Simulation summary

At the optB88-vdW//rev-vdW-DF2 level, the elementary step N2H4* → NH2NH* + H* on CH2CHCH2-covered Mo(321) with 2.7 preadsorbed CH2CHCH2 per nm² (slab area 1.11 × 10⁻¹⁴ cm² per cell) (remark: the same calculation in rev-vdW-DF2 missed its lab check on clean surfaces' barriers; the layer rearranges into a higher form than its reference, and a lower one may exist) shows an activation energy from the adsorbed reactant of 0.40 eV.